Simulation summary

DFT-r2SCAN run on low-density amorphous structure of InGaZnO₄ at 5.53 grams per cubic centimetre, Zn atom (bonded to 5 O; 3.21 Å from the defect) at an O vacancy holding two H (charge 0; as two H on metals; the missing O was bonded to 2 In and 1 Zn; nearest metals In at 2.0 Å, Zn at 2.1 Å, In at 2.1 Å, Zn at 3.6 Å and Zn at 3.6 Å) (remark: not checked against measurements; a learned potential made the glass; with the core hole its sign may differ) finished: initial-state zinc 1s core-electron binding energy minus its mean value in the film without defects = 0.21 eV, ΔE_B(Zn 1s, initial state) with respect to the same site in the defect-free cell = 0.21 eV